Calculated properties

Bi2PuRb3S6 in C2/m was studied in r2SCAN+rVV10, where its theoretical electronic band gap equals 1.03 eV.
Within DFT-HSE06, FePd6Sn in P4/mmm is found to have a theoretical electronic band gap of 0.00 eV.
Be3(PO4)2 (beryllium phosphate) in C2/c was studied in DFT-HSE06, where its theoretical electronic band gap equals 8.60 eV.
Within DFT-HSE06, Br6CuKTi in C2 is found to have a theoretical electronic band gap of 1.82 eV.
BaRh3Si6 in Cmcm was studied in DFT-r2SCAN, where its theoretical electronic band gap equals 0.00 eV.
Within DFT-HSE06, RbLi6IrO6 in R-3m is found to have a theoretical electronic band gap of 1.69 eV.
Ra2HOAt in C2/m was studied in DFT-HSE06, where its theoretical electronic band gap equals 3.62 eV.
Within DFT-HSE06, CsRb2ZnH5 in I4/mcm is found to have a theoretical electronic band gap of 3.88 eV.
Within DFT-HSE06, F6FeSnTl2 in Pmmn is found to have a theoretical electronic band gap of 2.30 eV.
Bi2InNbO7 in Imma was studied in DFT-HSE06, where its theoretical electronic band gap equals 3.10 eV. In the lab, Bi2InNbO7 (Fd-3m) shows a band gap of 2.7 eV.
PrBO3 (praseodymium borate) in Pnma was studied in DFT-HSE06 (remark: 4f levels left out), where its theoretical electronic band gap equals 6.34 eV.
Within DFT-HSE06, Ba3I2S4 in C2/c is found to have a theoretical electronic band gap of 3.25 eV.
FeInRhZr in F-43m was studied in DFT-HSE06, where its theoretical electronic band gap equals 0.00 eV.
AlLa4Rh in F-43m was studied in DFT-r2SCAN, where its theoretical electronic band gap equals 0.00 eV.
AlC4Sc3 in Immm was studied in DFT-r2SCAN, where its theoretical electronic band gap equals 0.00 eV.
Within DFT-HSE06, C24H22ClNO3 in P1 is found to have a theoretical electronic band gap of 3.57 eV.